Computed values

CaMgAuSi2 in I-4m2 | MACE-MPA-0 (machine-learned potential) | Voigt–Reuss–Hill shear modulus 39.31 GPa | Hill Young's modulus E_H 100.4 GPa | single-crystal elastic constant C11 130.3 GPa | single-crystal elastic constant C12 34.77 GPa | single-crystal elastic constant C13 49.64 GPa | single-crystal elastic constant C33 150.6 GPa
tetragonal K₅PtAuO₂ in P4/mmm, no. 123 | GAM | Voigt–Reuss–Hill shear modulus 11.91 GPa | Hill Young's modulus E_H 30.05 GPa | single-crystal elastic constant C11 41.46 GPa | single-crystal elastic constant C12 6.00 GPa | single-crystal elastic constant C13 9.27 GPa | single-crystal elastic constant C33 61.02 GPa